Calculations on BAs (space group P-6m2, #187) with PBEsol on HSE06 bands+SOC yield a hole mobility at 300 K (mean over directions) of 527.1 cm²/(V s), a hole mobility at 300 K (in the basal plane) of 742.4 cm²/(V s) and a hole mobility at 300 K (along c) of 96.44 cm²/(V s).